At the SG4 level, Ca5MgTe5S (Cm) (remark: doubtful: it includes the strain energy of another functional's geometry) shows a ΔE_f of -1.50 eV atom⁻¹. According to MACE-MPA-0 (machine-learned potential), Be3HgTe2S2 (Cmm2) has a ΔE_f of -0.42 eV atom⁻¹. According to OFR2, the Au-Ag-In compound Au4Ag3In2 (C2/m) has a ΔE_f of -0.13 eV atom⁻¹. According to LDA, the Ca-Pt-Zn-Al compound CaPtZnAl2 (I4mm) (remark: doubtful: it includes the strain energy of another functional's geometry) has a ΔE_f of -0.65 eV atom⁻¹. According to HSE06, the Pt-Co-Mn compound PtCoMn4 (P21/m) (remark: doubtful) has a ΔE_f of -0.23 eV atom⁻¹. According to vdW-DF3-opt2, the lanthanum yttrium copper silicide LaYCu4Si4 (Cmmm) has a ΔE_f of -0.60 eV atom⁻¹. At the r2SCAN level, the Ti-Pd-Al compound Ti3PdAl2 (Cmmm) shows a ΔE_f of -0.50 eV atom⁻¹. At the MS-B86bl level, PdGeSe4 (P2/m) (remark: doubtful: it includes the strain energy of another functional's geometry) shows a ΔE_f of -0.16 eV atom⁻¹. According to MACE-MPA-0 (machine-learned potential), the Mg-Cu compound MgCu5 (R32) has a ΔE_f of -0.03 eV atom⁻¹. According to LDA, Sn2TiTe2Se4 (C2/m) (remark: doubtful: it includes the strain energy of another functional's geometry) has a ΔE_f of -0.46 eV atom⁻¹. At the HSE06 level, HfSn2SiO8 (Immm) (remark: doubtful: it includes the strain energy of another functional's geometry) shows a ΔE_f of -2.38 eV atom⁻¹. At the rev-vdW-DF2 level, W6Si3CN2 (P2) (remark: doubtful: it includes the strain energy of another functional's geometry) shows a ΔE_f of -0.02 eV atom⁻¹. At the r2SCAN level, the rhodium aluminum boride Rh6Al2B (Fm-3m) shows a ΔE_f of -0.56 eV atom⁻¹. At the r2SCAN+rVV10 level, YInO3 (P63cm) shows a ΔE_f of -2.92 eV atom⁻¹. According to r2SCAN, the Fe-Pt-Ni compound FePtNi2 (I4/mmm) (remark: doubtful: it includes the strain energy of another functional's geometry) has a ΔE_f of -0.19 eV atom⁻¹. At the PBEsol level, the Pd-Ag-Au-In compound Pd3AgAu4In4 (P3m1) shows a ΔE_f of -0.26 eV atom⁻¹. At the LDA level, NaYSSe (R3m) (remark: doubtful: it includes the strain energy of another functional's geometry) shows a ΔE_f of -1.95 eV atom⁻¹. According to r2SCAN, Ag2HgSnS2Se2 (P1) has a ΔE_f of -0.29 eV atom⁻¹. According to AM05, Sn4Ge4SeSTe6 (P-1) (remark: doubtful: it includes the strain energy of another functional's geometry) has a ΔE_f of -0.20 eV atom⁻¹. At the HSE06 level, Cs2RbAsF6 (Fm-3m) shows a ΔE_f of -2.55 eV atom⁻¹. At the PBEsol level, the titanium molybdenum niobium carbide TiMo2NbC4 (C2/m) shows a ΔE_f of -0.43 eV atom⁻¹. According to MACE-MPA-0 (machine-learned potential), ordered In0.25Ga0.75As (Pm-3m) has a ΔE_f of -0.02 eV atom⁻¹. According to HSE06+D3(BJ), AlGa3S4I4 (Cm) has a ΔE_f of -0.98 eV atom⁻¹. At the HSE06 level, the Hf-Pd-Au compound HfPdAu2 (Pmmn) (remark: doubtful: it includes the strain energy of another functional's geometry) shows a ΔE_f of -0.69 eV atom⁻¹.